Computed values

| crystal | space group | case | theory | remark | result |
|---|---|---|---|---|---|
| a-GaZnO (Ga:Zn = 2:1) | - | Ga atom (bonded to 4 O at 1.82 to 1.87 Å), non-defective cell, melt-quench realization 3 | DFT (r2SCAN) | such values missed their lab check; a learned potential made the glass | ⁷¹Ga C_Q -11.3 MHz; EFG asymmetry parameter η 0.38 |
| beta-gallia | C2/m, no. 12 | Li-Sn pair (Li_Ga–Sn_Ga), charge +1, spin 1, on the Ga site with 4 O at a mean 1.84 Å and the Ga site with 6 O at a mean 2.00 Å, about Cs symmetry, nucleus: Ga with 4 O at 1.82 to 1.86 Å, 3.3 Å from the atom with the most spin | hybrid DFT (HSE06) | the isotropic part lacks core polarization | ⁶⁹Ga principal hyperfine coupling constant (smallest in magnitude) -14.0 MHz; intermediate-magnitude principal value of the ⁶⁹Ga hyperfine tensor -15.2 MHz; largest-magnitude principal value of the ⁶⁹Ga hyperfine tensor -15.2 MHz |
| the aqueous equilibrium [TaO(C3H2O4)(OH)2(H2O)]⁻ ⇌ [TaO(C3H2O4)(OH)3]²⁻ + H⁺ | - | ligand, in any protonation state: malonate | ωB97M-V/C-PCM//B3LYP-D4 with no outer waters and a literature proton hydration energy | the same calculation in ωB97M-V/SMD missed its lab check | acid dissociation constant (pKa) at 25 °C 7.9 |
| 4H-SiC | P63mc | Al on C's site, on the hexagonal site of C, net spin 1 μB at charge 0 and 0 μB at charge -1, in a metastable form at charge -1 | HISS + one-dimensional multiphonon theory with HSE06 coupling | the same atoms are lower as another defect; from an extrapolated curve; other routes probably dominate; such values missed their lab check badly, and real capture can be far faster | hole-capture cross section of the -1 charge state at 300 K, direct multiphonon process 2.8e-23 cm² |